DFT results

Task: estimate the rev-vdW-DF2 result for AlH(CH3)Cl adsorbed on Al-terminated θ-CuAl2(001) (remark: this method missed its lab check).
Answer: adsorption energy (negative values indicate binding) -1.75 eV and formation energy (reference phases: Al(s), CH4(g), HCl(g), H2(g)) -1.77 eV

Q: What does HSE06-D3//r²SCAN+rVV10 give for AlEt3 adsorbed on bare InP(110) (coverage 0.68 per nm², intact) (remark: the same calculation in r2SCAN+rVV10 missed its lab check; counts from the monomer, though the vapour can be largely dimers)?
A: The E_ads (negative for stable adsorption) is -1.94 eV.

Q: What does ωB97M-V//r²SCAN+rVV10 give for AlMe2Cl adsorbed on AlN(0001), with OH on three in four of the top Al atoms and H2O on the rest (molecular adsorption, coverage 1.00 nm⁻²) (remark: not checked against measurements; the slab has an unscreened polarization field; counts from the monomer, though the vapour can be largely dimers; the surface is metastable, as it has a lower form)?
A: The E_ads (negative for stable adsorption) is -1.66 eV.

Task: estimate the rev-vdW-DF2//r²SCAN+rVV10 result for SiMe3Cl adsorbed on amorphous SiO2 with 4.1 OH per nm² (molecular adsorption, coverage 0.69 nm⁻²) (remark: the same calculation in r2SCAN+rVV10 missed its lab check; one small patch, and a learned potential made the glass; the surface is metastable, as it has a lower form).
Answer: E_ads (negative for stable adsorption) -0.82 eV

Task: estimate the optB88-vdW//rev-vdW-DF2 result for MoOI3 on Mo(110) (remark: the same calculation in rev-vdW-DF2 missed its lab check; some starts fell apart, so it may be short-lived).
Answer: adsorption energy (negative values indicate binding) -6.79 eV and formation energy (reference phases: Mo(s), HI(g), H2O(g), H2(g)) -7.86 eV

Task: estimate the r²SCAN+rVV10//rev-vdW-DF2 result for SiI3N(C(CH3)(NCH(CH3)2))(CH(CH3)2) on Si-terminated CoSi2(111) (remark: the same calculation in rev-vdW-DF2 missed its lab check; a lower, chelated state may have been missed).
Answer: adsorption energy (negative values indicate binding) -0.41 eV and E_f vs. CH4(g), NH3(g), SiH4(g), HI(g) and H2(g) 4.50 eV

Q: What does rev-vdW-DF2 give for cyclo[CH2CH2CH2CHCH]/CsCl-type RuSi(110) (Ru/Si termination) (remark: this method missed its lab check)?
A: The adsorption energy (negative values indicate binding) is -1.06 eV and the E_f (vs. CH4(g), H2(g)) is 3.75 eV.

Q: What does vdW-DF2 give for CO adsorbed on the clean Pt(111) surface (molecular adsorption, coverage 0.94 nm⁻²) (remark: the same calculation in r2SCAN+rVV10 missed its lab check)?
A: The E_ads (negative for stable adsorption) is -1.14 eV.

Q: What does r²SCAN+rVV10 give for AlMe3 adsorbed on hydroxylated bixbyite Y2O3(111), with 3.1 bridging OH per nm² (molecular adsorption, coverage 0.52 nm⁻²) (remark: not checked against measurements; counts from the monomer, though the vapour can be largely dimers)?
A: The E_ads (negative for stable adsorption) is -2.79 eV.

Task: estimate the rev-vdW-DF2 result for cyclo-CH(CH2CH3)CH2CH2CH2CH2 adsorbed on Co(0001) (remark: this method missed its lab check).
Answer: adsorption energy (negative values indicate binding) -0.71 eV and E_f (vs. CH4(g), H2(g)) 3.92 eV

Q: What does r²SCAN+rVV10 give for SF6/Si(100)-p(2×2), clean surface with buckled dimers (molecular adsorption, coverage 0.85 nm⁻²) (remark: this method missed its lab check; at best metastable, as a reacted form is lower in r2SCAN+rVV10)?
A: The E_ads (negative for stable adsorption) is -0.26 eV.

Q: What does r²SCAN+rVV10 give for BCl3 adsorbed on unsupported graphene (molecular adsorption, coverage 0.77 nm⁻²) (remark: not checked against measurements)?
A: The E_ads (negative for stable adsorption) is -0.38 eV.